Simulation summary

[DFT (r2SCAN)] BaCuP [I41md]: average electron effective mass = 0.16 m_0
[r2SCAN+SOC] Mg4S2SeTe [Amm2]: harmonic average of the effective mass of holes over crystal directions = 0.532 m_0
[DFT (r2SCAN)] Cd2MnO3 [P6_3mc] (remark: not the ground state): ΔH_f = -1.39 eV per atom
[DFT (r2SCAN)] ScTi [P-6m2], superlattice period 1 + 1: average DOS within approximately ±0.4 eV of the Fermi level = 1.306 states/eV per atom, direction-averaged Drude plasma frequency = 3.442 eV, ω_p (basal plane) = 3.313 eV, Drude plasma energy ħω_p along the c axis = 3.686 eV, orientationally averaged ρλ figure of merit = 11.05 10⁻¹⁶ Ω m², ρ_0λ within the basal plane = 12.65 10⁻¹⁶ Ω m²
[TM] ScZrCuZn [P4mm]: average DOS within approximately ±0.2 eV of the Fermi level = 1.047 states/eV per atom, mean carrier speed at the Fermi energy = 2.152 10⁵ m/s, DOS spin polarization near E_F = 5.32 %, largest atomic spin magnetic moment = 0.217 μ_B
[DFT-PBEsol] La2Co4Si3Ge [Amm2] (remark: doubtful: it relaxed to a cell whose proportions differ from the given one's by over 8%): isotropic aggregate V_P = 5.727 km s⁻¹, polycrystalline transverse sound velocity = 3.299 km s⁻¹, Debye temperature (elastic) = 434.5 K
[DFT (r2SCAN)] FrInSe2 [R-3m]: V/N = 31.5 Å3/atom
[DFT-PBEsol] In5Ga2Sb3As4 [R3m]: V/N = 29.3 Å3/atom
[SCAN+rVV10] La3InS6 [R3]: harmonic average of the effective mass of holes over crystal directions = 2.117 m_0
[DFT (LDA)] KAu2SbSe4 [I-42m]: average DOS within approximately ±0.2 eV of the Fermi level = 0.558 states/eV per atom
[MACE-MPA-0 (machine-learned potential)] Ca2CdSnN [P4/mmm]: V/N = 22.2 Å3/atom
[r2SCAN+D3(BJ)] GaGeP [P3m1], sheared by +1.5% between the [0001] and [11-20] axes: ΔE vs. the undeformed cell = 0.751 meV atom⁻¹, shearing stress = 0.769 GPa
[DFT-PBEsol] MgZnCd2S3Se [Cm]: orientationally averaged electronic relative permittivity ε_r,∞ = 5.924, isotropically averaged refractive index n(λ → ∞) = 2.434
[DFT (r2SCAN)] La2YRu3Si6 [C2/m]: V/N = 18.8 Å3/atom
[mBEEF] CaSnN2 [I-42d] (remark: doubtful: it includes the strain energy of another functional's geometry): ΔH_f = -0.49 eV per atom
[hybrid DFT (HSE06)] YPd7 [Fm-3m]: ΔH_f = -0.57 eV per atom
[DFT-PBEsol] GaAl5NAs5 [P3m1]: V/N = 20.6 Å3/atom
[hybrid DFT (HSE06)] Ca3Sn [Pm-3m] (remark: without LO-TO splitting): ω_max(Γ) = 224 cm-1
[rev-vdW-DF2] YCd2AsO6 [R3]: theoretical band gap = 1.89 eV
[BLYP+D3(BJ)] MgGe4O9 [C2]: theoretical band gap = 2.15 eV
[DFT (r2SCAN)] SnSi4Ge2C [Cm], under biaxial strain of -1.5% in the (001) plane: V/N = 18.9 Å3/atom
[PBEsol+D3(BJ)] tetragonal SiS2, under biaxial strain of -1.6% in the (110) plane: theoretical band gap = 3.00 eV
[DFT-PBEsol] LuFCl2 [C2/c]: average nearest-neighbor distance at the 2-coordinate Lu site = 2.119 Å
[DFT (r2SCAN)] AuNbF6 [Fm-3m]: ΔH_f = -2.58 eV per atom
[DFT (r2SCAN)] HfZrCN [I41md]: ρ(300 K) = 12.9 μΩ cm
[DFT (LDA)] HfTi3C4 [Pm-3m]: V/N = 10.3 Å3/atom
[PET-OMat-S (machine-learned potential)] LiSrAs [P-6m2]: stiffness matrix element C44 = 16.14 GPa, isotropic Poisson ratio (VRH) = 0.222, isotropic aggregate V_P = 4.247 km s⁻¹, polycrystalline transverse sound velocity = 2.537 km s⁻¹, Debye temperature (elastic) = 288.0 K
[hybrid DFT (HSE06)] YAuSTe [R-3m]: V/N = 25.4 Å3/atom
[DFT (r2SCAN)] Ca3SrNb2O9 [P-3m1]: maximum zone-centre vibrational frequency of the computational cell = 886.1 cm-1
[SCAN] SrZnGaN [P4/nmm] (remark: doubtful): average DOS within approximately ±0.2 eV of the Fermi level = 0.263 states/eV per atom
[HISS] TiO2(B), under uniaxial strain of +1.5% in the [001] direction, other dimensions fixed: theoretical direct gap E_g,dir = 5.325 eV; vs experiment: unstrained TiO2 (anatase, I41/amd): smallest direct gap 3.5 eV
[DFT-PBEsol] Cs2AgTaSe4 [Fddd], +1% uniaxial strain along [010]: ΔE vs. the undeformed cell = 0.167 meV atom⁻¹, uniaxial stress (tension positive) = 0.157 GPa